Calculated properties

compound & theory & remark & result \\
\hline
largely disordered MoSr on amorphous ZrO2 with 2 O/nm² between them & DFT (r2SCAN) & a learned potential made the glass & work function of the parted electrode 2.833 eV; unrelaxed work of separation 3.437 J/m² \\
a-Al$_2$O$_3$ covered by crystalline Hf$_3$YC$_4$, interfacial oxygen 7 nm⁻² & DFT (r2SCAN) & a learned potential made the glass & work function of the parted electrode 4.454 eV \\
a-Al$_2$O$_3$ covered by crystalline TiAlN$_2$ & DFT (r2SCAN) & a learned potential made the glass & work function of the parted electrode 2.443 eV; unrelaxed work of separation 1.556 J/m² \\
a-HfO$_2$ covered by largely disordered PbTa, interfacial oxygen 2 nm⁻² & DFT (r2SCAN) & a learned potential made the glass & work function of the parted electrode 4.498 eV; unrelaxed work of separation 1.934 J/m² \\
a-ZrO$_2$ covered by W$_3$Al & DFT (r2SCAN) & a learned potential made the glass & work function of the parted electrode 4.183 eV; unrelaxed work of separation 2.587 J/m² \\
a-HfO$_2$ covered by crystalline HfTiC$_2$ & DFT (r2SCAN) & a learned potential made the glass & work function of the parted electrode 4.089 eV; unrelaxed work of separation 1.974 J/m² \\
a-Al$_2$O$_3$ covered by crystalline Zr$_3$WC$_4$, interfacial oxygen 2 nm⁻² & DFT (r2SCAN) & a learned potential made the glass & work function of the parted electrode 4.442 eV; unrelaxed work of separation 3.097 J/m² \\
a-Al$_2$O$_3$ covered by crystalline Hf$_3$TaC$_4$, interfacial oxygen 4.5 nm⁻² & DFT (r2SCAN) & a learned potential made the glass & work function of the parted electrode 4.783 eV \\
a-Al$_2$O$_3$ covered by crystalline Zr$_3$Nb & DFT (r2SCAN) & a learned potential made the glass & work function of the parted electrode 3.803 eV; unrelaxed work of separation 3.504 J/m² \\
crystalline Nb3Al on amorphous ZrO2 with 7 O/nm² between them & DFT (r2SCAN) & a learned potential made the glass & work function of the parted electrode 4.856 eV; unrelaxed work of separation 3.344 J/m² \\
crystalline Mo3Cd on amorphous ZrO2 with 2 O/nm² between them & DFT (r2SCAN) & a learned potential made the glass & work function of the parted electrode 4.624 eV; unrelaxed work of separation 2.720 J/m² \\
a-Al$_2$O$_3$ covered by crystalline Hf$_3$WN$_4$, interfacial oxygen 4.5 nm⁻² & DFT (r2SCAN) & a learned potential made the glass & work function of the parted electrode 5.510 eV \\
crystalline Ni3Ru on amorphous Al2O3 with 4.5 O/nm² between them & DFT (r2SCAN) & a learned potential made the glass & work function of the parted electrode 5.869 eV; unrelaxed work of separation 1.732 J/m² \\
a-Al$_2$O$_3$ covered by AlFe & DFT (r2SCAN) & a learned potential made the glass & work function of the parted electrode 4.071 eV; unrelaxed work of separation 1.573 J/m² \\
largely disordered Ir3Pb on amorphous ZrO2 & DFT (r2SCAN) & a learned potential made the glass & work function of the parted electrode 4.337 eV; unrelaxed work of separation 1.004 J/m² \\
a-Al$_2$O$_3$ covered by crystalline AlRu & DFT (r2SCAN) & a learned potential made the glass & work function of the parted electrode 4.516 eV; unrelaxed work of separation 2.124 J/m² \\